amorphous HfO2 on amorphous In3GaZn2O8, Ga atom (bonded to 3 O at 1.85 to 1.97 Å and 1 Zn at 2.48 Å; 1.4 Å from the defect's centre; 1.1 Å into the amorphous In3GaZn2O8 from the interface) at an O vacancy (charge 0; 0.5 Å into the amorphous In3GaZn2O8 from the interface) in a stack by HSE06 (remark: one small model of the interface) => IAO-derived net atomic charge q(Ga) in the ground state 0.30 e